Simulation summary

transition-state theory with Eckart tunneling on ωB97M-V//ωB97X-D3(BJ) gives the vapor-phase oxidative addition (OA) step MoBr₄ + CH₄ → MoH(CH₃)Br₄ (remark: this method missed its lab check on rates; needs a change of spin, so may be far slower; may be far slower at low pressure) a log10(k∞/cm³ molecule⁻¹ s⁻¹) at 100 °C on the singlet surface of -45.0, a log10(k∞/cm³ molecule⁻¹ s⁻¹) at 200 °C on the singlet surface of -38.1, a log10(k∞/cm³ molecule⁻¹ s⁻¹) at 300 °C on the singlet surface of -33.6 and a log10(k∞/cm³ molecule⁻¹ s⁻¹) at 400 °C on the singlet surface of -30.4.
r2SCAN predicts that interstitial oxygen near the interface between amorphous HfO₂ and the underlying amorphous In₃GaZn₂O₈ (a-In₃GaZn₂O₈, distance to interface 2 = 4.3 Å, q = +2: bonds to 2 In + 2 Zn, q = -2: bonds to 3 In + 1 Zn) (remark: one site in one model; a metastable level in HSE06; the glass itself may hold the carrier; the defect moves or rebonds away from this site; the same calculation in HSE06 missed its lab check) has a (+1/0) charge transition level above the VBM of amorphous In₃GaZn₂O₈ of 0.46 eV.
LAK on r2SCAN geometries gives an O atom (bonded to 1 In and 2 Ga; 3.06 Å from the defect) at an O vacancy holding two H (charge 0; as two H on metals; the missing O was bonded to 2 Ga and 1 Zn; nearest metals Ga at 1.8 Å, Ga at 2.4 Å, Zn at 2.6 Å, Ga at 3.0 Å and Ga at 3.6 Å) in amorphous 1:4:1 indium-gallium-zinc oxide (remark: such values missed their lab check; a learned potential made the glass; includes a lasting rearrangement of the glass) a ¹⁷O C_Q of 4.71 MHz.
a mean-field microkinetic model on rev-vdW-DF2 (worse than guessing on published processes) gives sequential thermal exposure of Co/Si-terminated CoSi(100) to the amidinate Co(iPr-amd)2 and then Si₂H₆ for CoSi ALD (doses: 10 Pa for 2 s then 100 Pa for 10 s, with 5 s purges, iPr-amd: N,N'-diisopropylacetamidinate) (remark: this model missed its lab check; growth from the precursor alone may be false; the precursor already loosens a ligand as it lands; the model has no sink for the precursor's carbon, so any that stays limits growth; no growth of CoSi, with solid Si3N4 favoured; that may be false, as this functional puts deposition too far uphill) a net growth per cycle of cobalt at a deposition temperature of 200 °C of 0.00 atoms/nm² and a net growth per cycle of silicon at a deposition temperature of 200 °C of 0.00 atoms/nm².
PBEsol predicts that an isolated Ir adatom at an Sb-alloyed A-type step edge on Ir(111) (Sb in alternate edge sites) (remark: the same calculation in r2SCAN+rVV10 missed its lab check on barriers; the adatom is metastable, as it's lower once it enters or rearranges the surface; it may sink or react before it hops; the added element's arrangement is assumed) has an ES barrier for descent by exchange, E_saddle(step) − E_saddle(terrace) of -0.149 eV.
TASK on r2SCAN geometries gives SiC (polytype 3C, space group F-43m, dopant Be, Si-site dopant occupancy 6.25%, concentration 3.0×10²¹ cm⁻³) (periodic impurity array (q = 0), undoped r2SCAN latt. params., site sym. -43m, w/o SOC) (remark: the same calculation in HSE06 missed its lab check; another form is close in energy, and other methods may prefer it) an optical effective mass of the undoped host at the same hole concentration in the rigid-band approximation of 0.727 m0 and a bare plasma frequency ωp of the pristine host under rigid-band p-type doping to the same carrier density of 3.39 eV.
HSE06 gives H interstitial (H_i) near the interface, m-HfO₂(001) on a-SiO₂ (0.2 Å inside a-SiO₂ from interface 2, coordinated by 1 O (q = +2) or by 1 Hf and 1 Si (q = -1)) (remark: one site in one model; one charge is only metastable; this method missed its lab check; includes rebonding) a vertical charge-transition level from +2 to +1, measured from the m-HfO₂ valence-band maximum of 3.17 eV, an E_rel (q: +2 → +1, after the vertical transition) of 3.50 eV and a mass-weighted displacement ΔQ between charge states +2 and +1 of 11.4 amu^½ Å.
r2SCAN predicts that Ti at the Σ3 (112)[1-10] symmetric tilt grain boundary in bcc W (most stable site, one solute atom per 0.74 nm²) has a closest Ti-W separation at the solute atom of 2.76 Å, a Ti solute charge from Bader analysis of 1.30 e, a μ_Hirshfeld(Ti solute) of 0.00 Bohr magnetons and a Voronoi polyhedral volume of the Ti solute atom of 16.6 Å^3.
r2SCAN+rVV10 with HSE06 band edges predicts that La on Bi's site in rhombohedral Bi2Te3 in R-3m (in the growth that favours it most, with chemical potentials relative to the elements of -4.02 eV for La and 0 eV for Bi) (remark: not checked against measurements) has a ΔEf(q = 0) with the Fermi energy at the VBM of 0.55 eV and a ΔHf (EF = E_VBM + Eg/2) of 0.55 eV.
r2SCAN predicts that cadmium-doped AlP (F-43m) with a dopant concentration of 7.6×10²⁰ atoms/cm³ (3.12% of the aluminum replaced) (periodic neutral impurities, r2SCAN lattice of the undoped host, spin-orbit coupling neglected) (remark: not checked against measurements) has a valence-band shift ΔEv relative to the undoped crystal, aligned at the host cores of 0.164 eV, a VBM spectral weight of 76 %, a cadmium character of the valence band edge of 6.3 %, a shift of the conduction band minimum on doping, referenced to the host atomic cores of 0.061 eV, a band-unfolding weight of the CBM state of 98 % and a Cd contribution to the conduction band minimum of 1.5 %.
r2SCAN on HSE06 geometries gives the Ta–Ca complex (Ta_Zr–Ca_Zr) in monoclinic zirconium(IV) oxide (charge 0, spin 1/2, about C1 symmetry, nucleus: Zr with 7 O at 2.04 to 2.27 Å, 2.13 Å from the atom with the most spin) (remark: this charge is never the stable one; the isotropic part is numerically unsure by about 3 MHz; the isotropic part lacks core polarization; in a test radical the isotropic part was over 25% off the all-electron value) a ⁹¹Zr isotropic hyperfine coupling constant of 11.3 MHz.
HISS gives the Lu–F complex (Lu_Hf–F_O) in monoclinic hafnium(IV) oxide in P2₁/c (O site, CN = 3 (Hf), d_avg = 2.08 Å, M = 1 μB (q = +1), 0 μB (q = 0)) (remark: the host itself traps this carrier about as well; this method missed its lab check) an E(+1/0) - E_VBM of 0.74 eV and a donor ionization energy (+1/0) of 5.83 eV.